According to PBE, a neutral N interstitial in C54 TiSi2 in Fddd (under -3% of biaxial strain in the (010) plane, 36-atom cell) has a maximum host-atom displacement Δr_max of 0.343 Å.
At the PBEsol level, neutral H_i in orthorhombic MgCdZnO3 in Imm2, No. 44 (30-atom cell) shows a maximum host-atom displacement Δr_max of 0.323 Å.
At the PBE level, a neutral C vacancy (site 2 of 3) in SiC in Imm2 (30-atom cell) shows a maximum host-atom displacement Δr_max of 0.334 Å.
According to PBE, neutral B_i in cubic WAl12 in Im-3, No. 204 (26-atom cell) has a maximum host-atom displacement Δr_max of 0.210 Å.
At the r²SCAN level, neutral O_i in half-Heusler TiPtSn in F-43m, No. 216 (24-atom cell) shows a maximum host-atom displacement Δr_max of 0.214 Å.
According to r²SCAN, neutral Li_i in tetragonal BSbO4 in I-4, No. 82 (24-atom cell) has a maximum host-atom displacement Δr_max of 0.764 Å.
According to PBEsol, a neutral P interstitial in zinc-blende InP in F-43m (32-atom cell) has a maximum host-atom displacement Δr_max of 0.890 Å.
According to PBEsol, neutral Va_O (next to 1 Zn) in rhombohedral ZnTlGaO4 in R3m, No. 160 (28-atom cell) has a maximum host-atom displacement Δr_max of 0.675 Å.
At the r²SCAN level, a neutral O interstitial in hexagonal Na3Sb in P63/mmc (24-atom cell) shows a maximum host-atom displacement Δr_max of 1.143 Å.
At the PBE level, neutral B_i in body-centered cubic niobium (32-atom cell) shows a maximum host-atom displacement Δr_max of 0.466 Å.
At the r²SCAN level, neutral N_i in θ-Al2Cu in I4/mcm, No. 140 (24-atom cell) shows a maximum host-atom displacement Δr_max of 0.127 Å.
According to PBE, neutral C_i in orthorhombic Ru2CoNi3Al6 in Cmmm, No. 65 (36-atom cell) has a maximum host-atom displacement Δr_max of 0.337 Å.
According to PBEsol, neutral O_i in trigonal Ga2InN3 in P-3m1, No. 164 (24-atom cell) has a maximum host-atom displacement Δr_max of 0.691 Å.
According to LDA, neutral K_i in orthorhombic KCoO2 in Cmme, No. 67 (32-atom cell) has a maximum host-atom displacement Δr_max of 0.454 Å.
According to PBE, neutral S_i in orthorhombic ordered SnS1.5Se0.5 in Ima2, No. 46 (24-atom cell) has a maximum host-atom displacement Δr_max of 1.194 Å.
According to PBE, a neutral N interstitial in W2MoGe2Si4 in Cm (27-atom cell) has a maximum host-atom displacement Δr_max of 0.191 Å.